formula	symmetry	system	functional	result	experiment
lithium niobite (LiNbO₂)	-	-	r2SCAN+rVV10	theoretical density 5.80 g/cm^3; decomposition energy (negative if stable) -124 meV/atom; cohesive energy 6.18 eV/atom	-
Y2SiTe	I41/amd	-	r2SCAN meta-GGA	theoretical density 5.03 g/cm^3; decomposition energy (negative if stable) 59 meV/atom; cohesive energy 5.05 eV/atom; electronic DOS g(E_F) 0.12 per eV per atom	-
Cs₂₄Cr₇MoO₂₈	P1, #1	-	HSE06 hybrid DFT	theoretical density 4.70 g/cm^3	-
Ac2SnTe	P4/mmm	-	r2SCAN meta-GGA	theoretical density 7.43 g/cm^3; cohesive energy 4.53 eV/atom; electronic DOS g(E_F) 0.238 per eV per atom	-
HoAl₃	Pm3̄m, #221	-	r2SCAN meta-GGA	theoretical density 5.44 g/cm^3; decomposition energy (negative if stable) 9 meV/atom; electronic DOS g(E_F) 0.27 per eV per atom	density = 5.324 g/cm³ (cubic, X-ray density)
ScMo	P4/nmm, #129	-	r2SCAN meta-GGA	theoretical density 5.99 g/cm^3; decomposition energy (negative if stable) 19 meV/atom; cohesive energy 4.81 eV/atom; electronic DOS g(E_F) 0.68 per eV per atom	-
Mg3Sb2	Ia-3	-	r2SCAN+rVV10	theoretical density 3.60 g/cm^3; decomposition energy (negative if stable) -99 meV/atom; cohesive energy 2.70 eV/atom	Mg3Sb2 (hexagonal, P-3m1): density = 3.99 g/cm³ (298 K)
PbSc₈Si₇O₂₈	Cm, #8	ISPIN = 1	r2SCAN0	theoretical density 3.89 g/cm^3	-
LiCeCu2As2	P-3m1	-	r2SCAN meta-GGA	theoretical density 6.79 g/cm^3; decomposition energy (negative if stable) -23 meV/atom; cohesive energy 4.01 eV/atom; electronic DOS g(E_F) 0.08 per eV per atom	-
InGe	F4̄3m, #216	-	r2SCAN+rVV10	theoretical density 5.43 g/cm^3; cohesive energy 3.07 eV/atom; electronic DOS g(E_F) 0.641 per eV per atom	-
YIn2Pb	P4/mmm	-	r2SCAN meta-GGA	theoretical density 8.39 g/cm^3; decomposition energy (negative if stable) 16 meV/atom; cohesive energy 3.40 eV/atom; electronic DOS g(E_F) 0.43 per eV per atom	-
Mg₂TeO₅	C2/c, #15	-	r2SCAN meta-GGA	theoretical density 4.83 g/cm^3; decomposition energy (negative if stable) 11 meV/atom; cohesive energy 4.61 eV/atom	-
PtTe₅	P2/m, #10	-	r2SCAN+rVV10	theoretical density 7.91 g/cm^3; decomposition energy (negative if stable) 39 meV/atom; cohesive energy 3.28 eV/atom; electronic DOS g(E_F) 0.27 per eV per atom	-
Ti2ZnN	P63/mmc	-	r2SCAN meta-GGA	theoretical density 5.58 g/cm^3; decomposition energy (negative if stable) 37 meV/atom; cohesive energy 5.04 eV/atom; electronic DOS g(E_F) 0.47 per eV per atom	-
Li₂In₂SiSe₆	Cc, #9	-	r2SCAN+rVV10	theoretical density 4.47 g/cm^3; decomposition energy (negative if stable) -10 meV/atom; cohesive energy 3.57 eV/atom	density = 4.489 g/cm³ (monoclinic, from X-ray cell)
ScPtIn	P6̄2m, #189	-	r2SCAN+rVV10	theoretical density 10.25 g/cm^3; decomposition energy (negative if stable) -37 meV/atom; cohesive energy 5.35 eV/atom; electronic DOS g(E_F) 0.74 per eV per atom	-